DFT results

hcp Ru asymmetric 64° GB (8 -9 1 12)/(3 2 -5 -18) with interstitial O, stability rank 30 (of 159 sites, from the most stable down) by ML interatomic potential, 0.8 solute atoms per nm² of area | DFT (PBEsol) (remark: not checked against measurements) | segregation energy vs. lowest-energy bulk site in Ru (E_seg < 0: bound): -1.93 eV